Simulation summary

crystal	space group	case	theory	remark	migration barrier (in all three dimensions) [eV]	top of the highest hop in which the guest moves (above the lowest guest-vacancy pair) [eV]
AlRu	Pm-3m	Hf diffusion via vacancies, from substitutional Hf on the Ru sublattice plus an Ru vacancy, the most stable pair having Hf on an Al site	optB86b-vdW on r²SCAN geometries	not checked against measurements; an upper bound; activation energies built on it missed their lab check	2.56	1.73